Q: What does PET-MAD-S 1.6 (machine-learned potential) give for AgCu4Sn (space group F-43m)?
A: The polycrystalline shear modulus in the Voigt-Reuss-Hill approximation is 40.76 GPa, the Young's modulus (Voigt–Reuss–Hill average) is 109.2 GPa, the C11 is 157.7 GPa, the C12 is 90.99 GPa, the C44 is 46.62 GPa and the Voigt-Reuss-Hill Poisson ratio ν_VRH is 0.339.

Task: estimate the PET-OMAD-S (machine-learned potential) result for Mg3ZnO4 (space group No. 129) (-0.75% isotropic strain within the (001) plane).
Answer: orientation-averaged phonon thermal conductivity at 300 K 16.31 W/m·K, in-plane (⊥ c) lattice thermal conductivity at 300 K 17.86 W/m·K, lattice contribution to the c-axis thermal conductivity at 300 K 13.20 W/m·K and κl,avg (300 K, no isotope scattering) 16.97 W/m·K

Task: estimate the mBEEF result for Mn3Ga2Al (space group No. 65) ([010]–[001] shear strain: +3%).
Answer: magnetic moment per atom 1.4 μ_B/atom

Task: estimate the PET-OMAD-S (machine-learned potential) result for BaSrSeSO8 (space group P3m1) (+0.5% biaxial strain in the (10-10) plane).
Answer: average volume per atom 18 Å³ per atom

Q: What does DFT (LDA) give for indium vanadate-III (+1.5% (100) biaxial strain, out-of-plane dimension fixed)?
A: The strain energy per atom is 2.953 meV atom⁻¹ and the direction-averaged in-plane stress σip (positive for tension) is 2.353 GPa.

Q: What does DFT-HSE06 give for Fe2Zn2Ge (space group No. 164)?
A: The bulk modulus B is 89 GPa.

Q: What does DFT-PBEsol give for Zn3InGaS6 (space group No. 160)?
A: The average volume per atom is 20 Å³ per atom.

Q: What does r2SCAN+rVV10 give for Ti8Mo2CoNi (space group I4/mmm)?
A: The DOS within ~0.4 eV of EF is 1.339 states/eV per atom.

Q: What does DFT-r2SCAN give for BaV2PdO8 (space group No. 147) (+2% isotropic strain within the (11-20) plane)?
A: The strain energy per atom is 3.430 meV atom⁻¹ and the direction-averaged in-plane stress σip (positive for tension) is 1.902 GPa.

Q: What does HISS give for La2Ga2AlAs5 (space group No. 119)?
A: The calculated Eg^dir is 0.699 eV.

Task: estimate the MACE-MPA-0 (machine-learned potential) result for Cs3Au2Cl2Br3 (space group No. 139).
Answer: highest phonon frequency at q = 0 for the cell used in the calculation 181.7 cm^-1

Q: What does M06-SX give for HfPd2Al (space group No. 194) (remark: doubtful: it includes the strain energy of another functional's geometry)?
A: The relative energy E_rel (reference: Fm-3m structure) is 3.60 meV atom⁻¹.

Q: What does DFT-PBEsol give for Ti2Zn2Sn (space group No. 65)?
A: The min. optical phonon freq. at Γ (imag. as negative) is 90.84 cm^-1, the total EPC strength λ is 0.270 and the electron MFP at 300 K is 4.094 nm.

Task: estimate the DFT-PBEsol result for PbZn3Se3Te (space group Pmm2) (remark: without LO-TO splitting).
Answer: highest optical phonon frequency at Γ 210 cm^-1

Q: What does DFT (LDA) give for TaRe3S4Se4 (space group No. 156)?
A: The magnetic moment per atom is 0.0 μ_B/atom.

Task: estimate the optB88-vdW result for Cs2RbK3At6 (space group No. 8).
Answer: conduction-band effective mass 0.27 m_e

Q: What does DFT-PBEsol give for NiAgGaAl (space group No. 216)?
A: The formation energy from the elements is -0.2 eV/atom.

Task: estimate the DFT-PBEsol result for CsRbTeF6 (space group P3).
Answer: min. optical phonon freq. at Γ (imag. as negative) 39.45 cm^-1, mean electronic dielectric constant ε∞ 2.478, polarization-averaged long-wavelength refractive index 1.574 and optical anisotropy Δn (ne − no) -0.054

Q: What does DFT (LDA) give for chalcopyrite BeSiAs2?
A: The calculated Eg^dir is 0.949 eV.

Q: What does LAK give for Hf3RuIn2 (space group P4/mmm)?
A: The DOS within ~0.2 eV of EF is 0.672 states/eV per atom.

Q: What does DFT-HSE06 give for Sc2AlN3 (space group No. 139) (+2% (001) biaxial strain, out-of-plane dimension fixed)?
A: The calculated band gap Eg is 1.4 eV.

Q: What does MS2 give for Ti2VSi2 (space group P4/mbm)?
A: The DOS within ~0.2 eV of EF is 0.513 states/eV per atom.

Task: estimate the DFT-PBEsol result for Mg3CdSe4 (space group No. 215).
Answer: average volume per atom 27 Å³ per atom

Q: What does MACE-MPA-0+D3(BJ) (machine-learned potential) give for Ga2Se2S (space group No. 8)?
A: The polycrystalline shear modulus in the Voigt-Reuss-Hill approximation is 15.82 GPa, the Young's modulus (Voigt–Reuss–Hill average) is 41.78 GPa, the highest phonon frequency at q = 0 for the cell used in the calculation is 335.0 cm^-1, the enthalpy of mixing ΔH_mix from the Cmc21 end members Ga2S3 and Ga2Se3 is 9.157 meV atom⁻¹ and the Voigt-Reuss-Hill Poisson ratio ν_VRH is 0.321.